DFT results

Sn₉La₂Mg (P4/mmm), neutral Sn vacancy defect (Vac_Sn) (site 2 of 4), 24 atoms/cell by HSE → DOS near EF (about ±0.4 eV) 0.458 states/eV per atom
PtCo₄Fe, slab model of the (101̄0) surface, thickness ≈ 10 Å, Pd substituted for the outermost Co by HSE → net magnetic moment μ 1.5 Bohr magnetons per atom
GaPd₂Sr (P6₃/mmc), (101̄0) facet, 3.8 Å slab by HSEsol (remark: doubtful: it includes the strain energy of another functional's geometry) → surface energy γ 1.3 J m⁻²
Ge10Si5C (P1) by r2SCAN+SOC → DOS near EF (about ±0.4 eV) 0.047 states/eV per atom
Al₂MoZr₃N₂ (P3m1) by PET-OMat-S (machine-learned potential) (remark: without LO-TO splitting) → ω_max(Γ) 526 cm-1
Zr₃SiO (Cmcm) by r²SCAN → ΔHf -1.6 eV per atom
Ga₄V₂Zr (I4/mmm), (1 0 1) facet, 4.0 Å slab by HSE → calculated E_gap 0.0 eV
Al₄NiPtIr₂ (P4mm), substitutional Ru on the Ir site (Ru_Ir) (8-fold site), 1-in-8 replacement by r²SCAN → a 2.966 angstrom, lattice constant c 12.04 angstrom, mean distance between the dopant and its 8 nearest neighbours 2.563 angstrom, per-atom volume change ΔV/V0 -0.202 %
Al₆Ni₃Co₂Ru (I4mm), neutral Al vacancy defect (Vac_Al) (site 3 of 3), 24 atoms/cell by HSE → DOS near EF (about ±0.4 eV) 0.261 states/eV per atom, spin polarisation near the Fermi level 12.15 %, net spin magnetization integrated over the cell 4.927 μB, largest local magnetic moment (spin contribution) 1.449 μB
SbGaS₂Te (Cc), (0 1 0) facet, 18.6 Å slab by GGA-PBEsol → average nearest-neighbour interatomic distance 2.384 angstrom, height difference between the highest and lowest nuclei in the film 17.60 angstrom, shortest interatomic distance 2.230 angstrom
GaFeMnMo (F4̄3m), (1 1 0) facet, 8.2 Å slab by GGA-PBEsol → surface energy γ 2.5 J m⁻²
Fr2KAlCl6 (Fm-3m), Cs substituting for K, 1 in 4 by HSE → calculated largest gap near EF 5.962 eV, calculated energy gap between occupied and unoccupied states 5.962 eV
wurtzite InP, substitutional Sb on the In site (Sb_In), 1-in-24 replacement by GW (G0W0 from PBE) → calculated energy gap between occupied and unoccupied states 0.503 eV
MgHgSe2 (Pna21), (100) surface, 14.8 Å film by TM (remark: doubtful: it includes the strain energy of another functional's geometry) → surface energy γ 0.3 J m⁻²
Cd₅MgSeTe₅ (Pm), substitutional P on the Te site (P_Te) (site 1 of 5), 1-in-10 replacement by GGA-PBEsol → ΔE_sub 1.4 eV
Ag₃Mg (P6₃/mmc), (0001) facet, 4.7 Å slab by AM05 (remark: doubtful) → work function 4.0 eV
Al₂Mg₂Se₅ (P3̄m1), 2D form, 1 layer thick by PET-OMAD-S+D3(BJ) (machine-learned potential) → cleavage energy Ecl 0.4 J m⁻²
FeCoPt4Ni6 (Immm) by EAM (force field) → polycrystalline shear wave velocity 1.981 km s⁻¹, Debye temperature from elastic constants 291.4 K
Hf2Ti2SnS10, Cl substituting for S (next to 1 Sn and 2 Ti) in a sheet, 1 in 30 by WC → work function 5.7 eV
Ni₅AsTe₂ (I4/mmm) by rev-vdW-DF2 (remark: doubtful: it includes the strain energy of another functional's geometry) → ΔHf -0.2 eV per atom
Ti₂TaC₃ (P3̄m1), substitutional N on the C site (N_C) (next to 3 Ta and 3 Ti), 1-in-12 replacement by HISS → DOS near EF (about ±0.4 eV) 0.187 states/eV per atom
VNbO₅ (P2₁/m), (0 1 0) facet, 9.2 Å slab by HISS → CBM depth below vacuum 4.5 eV
Al₄Ru₅Cr (P4/mmm) by SevenNet-l3i5 (machine-learned potential) (remark: without LO-TO splitting) → ω_max(Γ) 390 cm-1
Al₆Ni₂CoRu₃ (Amm2), substitutional Au on the Ru site (Au_Ru) (next to 8 Al, 2 Co, 1 Ni and 3 Ru), 1-in-6 replacement by WC (remark: doubtful: it includes the strain energy of another functional's geometry) → ΔE_sub 0.6 eV
Cd₄ZnSeSTe₃ (Cm) by PET-OMat-S (machine-learned potential) → Voigt–Reuss–Hill shear modulus 15.71 GPa, isotropic Young's modulus in the Voigt–Reuss–Hill (VRH) scheme 41.58 GPa, highest Γ-point phonon frequency of the simulation cell 242.5 cm-1, mixing energy relative to ZnCd₄Se₂Te₃ and ZnCd₄S₂Te₃ in the Cm structure 4.294 meV per atom, Poisson's ratio from the Hill-averaged bulk and shear moduli 0.323, aggregate compressional wave velocity VP 3.353 km s⁻¹
Ga₄In₃ZnBa₂ (P4̄m2), neutral Ga vacancy defect (Vac_Ga) (site 1 of 3), supercell size: 30 atoms, reference: pure elements by HSE (remark: doubtful: it includes the strain energy of another functional's geometry) → ΔEf 0.7 eV
NiPd₂CoFe₄ (P4/mmm), neutral H interstitial defect (Hᵢ), 32 atoms/cell by GGA-PBEsol → maximum change in position of a host atom 0.045 angstrom
zinc blende ZnPo, neutral Po vacancy defect (Vac_Po), 32 atoms/cell by SCAN0 → calculated largest gap near EF 1.736 eV, calculated energy gap between occupied and unoccupied states 1.736 eV
SbP (P1̄), 2D form, 2-layer slab by HSE06+D3(BJ) (remark: doubtful) → work function 4.5 eV
PtFe₂Mn (I4/mmm) by MS1 (remark: not the ground state) → DOS near EF (about ±0.2 eV) 0.744 states/eV per atom, avg. Fermi velocity vF 3.841 10⁵ m/s, spin polarisation near the Fermi level -38.43 %, largest local magnetic moment (spin contribution) 3.401 μB
ReVW₂S₈ (Pmm2), substitutional P on the S site (P_S) (site 4 of 4), 1-in-16 replacement by MACE-MPA-0+D3(BJ) (machine-learned potential) → ΔE_sub 1.1 eV
Al₂Ru₃W (P4/mmm), (1 0 1) facet, 11.4 Å slab by TASK → work function 3.8 eV